* one Y atom on freestanding graphene with a single C vacancy surrounded by 3 substitutional N atoms in place of its rim atoms: rev-vdW-DF2 on r2SCAN+rVV10 geometries (remark: not checked against measurements; the highest hop lies on one face, not in the crossing; leaving the opening costs more) through-sheet diffusion barrier from where the atom lands 3.22 eV
* one Rh atom on free-standing monolayer 1T-SnS2 with one S vacancy in the upper face: HSE06+rVV10 on r2SCAN+rVV10 geometries (remark: not checked against measurements; a trap on the path costs more to leave; from below, a trap on the path costs more to leave) out-of-plane diffusion barrier across the sheet from the top side, from the landing site 1.00 eV, crossing barrier from the lower face to the upper face, with the landed adatom as initial state 0.90 eV
* Pd adatom on freestanding h-BN monolayer with a B vacancy, biaxially stretched by 6%: r2SCAN+rVV10 (remark: not checked against measurements; leaving the opening costs more) through-sheet diffusion barrier from where the atom lands 0.57 eV
* one Sn atom on free-standing pristine monolayer 1H-MoSe2: rev-vdW-DF2 on r2SCAN+rVV10 geometries (remark: not checked against measurements; assumes that the spin changes freely) through-sheet diffusion barrier from where the atom lands 4.24 eV
* isolated Ni atom on substrate-free 1T-ZrS2 single layer with a cross-layer S vacancy pair on nearest-neighbour top and bottom sites: r2SCAN+rVV10 (remark: not checked against measurements; the empty opening is metastable) through-sheet diffusion barrier from where the atom lands 1.59 eV
* free-standing pristine h-BN monolayer with one In adatom: rev-vdW-DF2 on r2SCAN+rVV10 geometries (remark: not checked against measurements) through-sheet diffusion barrier from where the atom lands 8.98 eV
* Ga single atom on defective free-standing graphene with one C vacancy: rev-vdW-DF2 on r2SCAN+rVV10 geometries (remark: not checked against measurements; leaving the opening costs more) through-sheet diffusion barrier from where the atom lands 1.69 eV
* Co single atom on defective free-standing 1H-WSe2 monolayer with a four-atom vacancy (1 W + 3 neighbouring Se) cut from the upper side: HSE06+rVV10 on r2SCAN+rVV10 geometries (remark: not checked against measurements; assumes that the spin changes freely; leaving the opening costs more) out-of-plane diffusion barrier across the sheet from the top side, from the landing site 0.06 eV, crossing barrier from the lower face to the upper face, with the landed adatom as initial state 0.13 eV
* one Cs atom on a free-standing trigonal-prismatic (1H) MoS2 monolayer missing two adjacent S atoms from its upper face: RPBE on r2SCAN+rVV10 geometries (remark: not checked against measurements) out-of-plane diffusion barrier across the sheet from the top side, from the landing site 12.13 eV, crossing barrier from the lower face to the upper face, with the landed adatom as initial state 11.94 eV
* one Co atom on free-standing monolayer 1T-SnS2 with one S vacancy in the upper face: RPBE on r2SCAN+rVV10 geometries (remark: not checked against measurements; from below, a trap on the path costs more to leave) out-of-plane diffusion barrier across the sheet from the top side, from the landing site 1.44 eV, crossing barrier from the lower face to the upper face, with the landed adatom as initial state 2.16 eV
* Ag single atom on defective free-standing 1H-WS2 monolayer with a four-atom vacancy (1 W + 3 neighbouring S) cut from the upper side: r2SCAN+rVV10 (remark: not checked against measurements; leaving the opening costs more) out-of-plane diffusion barrier across the sheet from the top side, from the landing site 0.43 eV, crossing barrier from the lower face to the upper face, with the landed adatom as initial state 0.40 eV
* one Sb adatom on free-standing 1L 1H-MoS2 with one substitutional Re (Re_Mo): RPBE on r2SCAN+rVV10 geometries (remark: not checked against measurements; a trap on the path costs more to leave) through-sheet diffusion barrier from where the atom lands 6.16 eV
* isolated Ir atom on unsupported graphene with a 21.8° tilt GB made up of five- and seven-membered rings: HSE06+rVV10 on r2SCAN+rVV10 geometries (remark: not checked against measurements) through-sheet diffusion barrier from where the atom lands 4.46 eV
* single Mn adatom on a free-standing pristine 1T-HfSe2 monolayer: RPBE on r2SCAN+rVV10 geometries (remark: not checked against measurements) through-sheet diffusion barrier from where the atom lands 1.82 eV
* single Ru atom on free-standing monolayer 1H-WSe2 with a single W vacancy: HSE06+rVV10 on r2SCAN+rVV10 geometries (remark: not checked against measurements; the saddle is unconfirmed; a trap on the path costs more to leave; from below, a trap on the path costs more to leave; leaving the opening costs more) out-of-plane diffusion barrier across the sheet from the top side, from the landing site 0.36 eV, crossing barrier from the lower face to the upper face, with the landed adatom as initial state 0.36 eV
* isolated Sn atom on free-standing monolayer 1H-MoS2 containing a tilt grain boundary of misorientation angle 21.8° made of 5- and 7-membered rings with S-S homoelemental bonds: HSE06+rVV10 on r2SCAN+rVV10 geometries (remark: not checked against measurements; the top is a crossing of two electronic states; assumes that the spin changes freely) through-sheet diffusion barrier from where the atom lands 1.62 eV